Within MS0, neutral gallium on the bismuth site in Ca2GaBi4 in #139 (28-atom simulation cell) is found to have an electronic density of states near the Fermi level (within about 0.4 eV) of 0.439 states/eV per atom.